Calculated properties

When Br2ClRb3 (P-3m1) (at p = 0.5 GPa) is calculated with MS2, the volume is 38.7 Å³/atom.
We ran DFT (PBEsol) on AgNi2Ru3 (P3m1) and found that its lowest zone-center optical phonon frequency (negative if imaginary) is 56.62 1/cm.
When C15 Cr2Nb (Fd-3m) is calculated with HISS+SOC, the calculated energy gap is 0.00 eV.
We ran HSE06 hybrid DFT on GeLaMn (P4/nmm) (remark: doubtful) and found that its volume is 23.8 Å³/atom.
When CuHfP (P-6m2) is calculated with r2SCAN meta-GGA, the single-crystal elastic constant C33 is 241.7 GPa, the single-crystal elastic constant C44 is 111.0 GPa, the polycrystalline Poisson's ratio ν (Hill average) is 0.280, the longitudinal wave speed c_L in a polycrystal is 5.349 km/s, the isotropic aggregate V_S is 2.955 km/s and the Debye temperature from elastic constants is 400.6 K.
We ran vdW-DF-C09 on ZrSnPtTe6 (Cm) and found that its volume is 29.0 Å³/atom.
We ran LAK on Ti2Rh (I4/mmm) (-1.2% biaxial strain in the (001) plane) and found that its average Fermi velocity is 4.447 10⁵ m/s, its strain energy is 4.458 meV per atom and its average of the two in-plane principal stresses (tension taken as positive) is -3.487 GPa.
When Al3GaGeO8 (Cm) is calculated with r2SCAN meta-GGA, the CBM effective mass is 0.38 mₑ.